Computed values

Q: What does r2SCAN meta-GGA give for Ta6Mo5Co (Immm, No. 71)?
A: The cell parameter a is 4.511 Å, the b-axis lattice constant is 6.373 Å and the unit-cell edge length c is 13.55 Å.

Task: estimate the r2SCAN+D3(BJ) result for Ir substituting for Cu in CuC2N3 (Cmcm) (25% Ir).
Answer: cell parameter a 3.109 Å, b-axis lattice constant 5.769 Å, unit-cell edge length c 16.18 Å, average distance from the dopant site to its 2 nearest neighbors 1.912 Å and volumetric strain based on volume per atom -6.073 %

Task: estimate the r2SCAN meta-GGA result for MoBiF6 (R-3, No. 148).
Answer: cell parameter a 5.387 Å, unit-cell edge length c 15.47 Å, crystallographic density Dx 5.368 g/cm3, avg. NN distance rNN 2.082 Å and separation of the closest pair of atoms 2.055 Å

Q: What does HSE06 hybrid DFT give for AuAgS4 (P2/c, No. 13)?
A: The cell parameter a is 8.042 Å, the b-axis lattice constant is 4.385 Å, the unit-cell edge length c is 8.565 Å, the crystallographic density Dx is 5.610 g/cm3, the avg. NN distance rNN is 2.182 Å and the ∠(a, c) of the conventional cell is 121.9 deg.

Task: estimate the r2SCAN meta-GGA result for As substituting for Te (next to 6 Li and 3 Na) in NaLiTe (P-62m) (1 in 9).
Answer: cell parameter a 7.427 Å, unit-cell edge length c 4.544 Å, average distance from the dopant site to its 9 nearest neighbors 2.918 Å and volumetric strain based on volume per atom -1.925 %

Task: estimate the r2SCAN meta-GGA result for LaCu2SnSb (Cmme, No. 67).
Answer: cell parameter a 6.317 Å, b-axis lattice constant 6.327 Å and unit-cell edge length c 10.77 Å

Q: What does r2SCAN meta-GGA give for the S_P defect in La3Rh9P2 (P-3m1, No. 164) (1 in every 4 substituted)?
A: The cell parameter a is 6.162 Å, the unit-cell edge length c is 7.398 Å, the average distance from the dopant site to its 6 nearest neighbors is 2.266 Å and the volumetric strain based on volume per atom is 0.042 %.

Q: What does r2SCAN meta-GGA give for Sc4GaC2Bi (P-6m2, No. 187)?
A: The cell parameter a is 3.389 Å and the unit-cell edge length c is 14.49 Å.